DFT results

Ti-Au-Zn compound TiAu<sub>2</sub>Zn<sub>2</sub> [Cmcm, orthorhombic], (001) facet, 8.6 Å film / r²SCAN+SOC / vacuum work function 4.48 eV
Hf-Ti-Bi compound HfTiBi [Pnma, orthorhombic], (010) facet, 7.6 Å film / r²SCAN+SOC / vacuum work function 3.68 eV
Fr2WBr6, (111) film, about 12 Å thick (on the ordered crystal's own axes), with I for the outermost Br / HSEsol / vacuum work function 4.39 eV
Ca-Ti-Ga compound CaTi<sub>2</sub>Ga<sub>4</sub> [I4/mmm, tetragonal], (100) facet, 10.2 Å film / SCAN+rVV10 / vacuum work function 4.56 eV
Ir3Ni [P-6m2], (11-20) surface, 8.1 Å film / HSE06 / vacuum work function 4.76 eV
dysprosium nickel silicide (DyNiSi<sub>2</sub>) [Cmcm, orthorhombic], (001) facet, 3.9 Å film / PBEsol (remark: not the ground state) / vacuum work function 4.17 eV
Au-Cu compound AuCu<sub>5</sub>, slab cut parallel to the (10-10) plane, about 12 Å thick ({11-20} on the underlying hexagonal axes), with Ni for the outermost Cu / PBEsol / vacuum work function 4.74 eV
scandium bismuth selenide (ScBiSe) [P4/nmm, tetragonal], (110) facet, 10.8 Å film / TM / vacuum work function 3.59 eV
IrSn4, (100) film, about 13 Å thick, with Ge for the outermost Sn / MVS / vacuum work function 4.63 eV
strontium gold silicide (SrAu<sub>3</sub>Si<sub>2</sub>) [C2/m, monoclinic], (100) facet, 14.6 Å film / r²SCAN / vacuum work function 3.73 eV
Sc-Pt-Al compound Sc<sub>3</sub>Pt<sub>2</sub>Al [Immm, orthorhombic], (100) facet, 7.1 Å film / r²SCAN+SOC / vacuum work function 3.48 eV
Ta-Nb compound Ta<sub>2</sub>Nb [I4/mmm, tetragonal], (100) facet, 8.2 Å film / r²SCAN+SOC / vacuum work function 3.63 eV
MgNb2Rh3 [P4/mmm], (110) surface, 8.2 Å film / PBEsol / vacuum work function 4.47 eV
MgTi [P4/nmm], (101) surface, 8.2 Å film / PBEsol / vacuum work function 3.64 eV
Li3PrSb2 [P-3m1], (10-10) surface, 7.9 Å film / r²SCAN / vacuum work function 3.81 eV
Ir-Co compound Ir<sub>2</sub>Co [C2/m, monoclinic], (100) facet, 18.6 Å film / BLYP / vacuum work function 4.54 eV